First-principles data

LAK on r2SCAN geometries gives an O atom (bonded to 2 In and 1 Ga; 3.74 Å from the defect) at an O vacancy with one H 4.6 Å away (charge +1; as H on metal; the missing O was bonded to 1 In and 3 Zn; the metals nearest to the vacant site are Zn at 1.9 Å, Zn at 2.3 Å, In at 2.6 Å, Zn at 2.9 Å and Ga at 3.2 Å) in amorphous phase of InGaZnO4 (270 K/ps quench) (remark: such values missed their lab check; a learned potential made the glass; includes a lasting rearrangement of the glass) a ¹⁷O QCC (C_Q) of 3.94 MHz. r2SCAN gives an O atom (bonded to 1 In and 2 Ga; 3.09 Å from the defect) at an O vacancy (charge +2; the missing O was bonded to 1 In and 2 Ga; nearest metals Ga at 1.7 Å, Ga at 2.3 Å, In at 2.5 Å, Ga at 3.0 Å and Ga at 3.2 Å) in non-crystalline In-Ga oxide of metal composition In:Ga = 1:5 (remark: such values missed their lab check; a learned potential made the glass) a ¹⁷O QCC (C_Q) of 4.87 MHz and an EFG asymmetry parameter η of 0.51.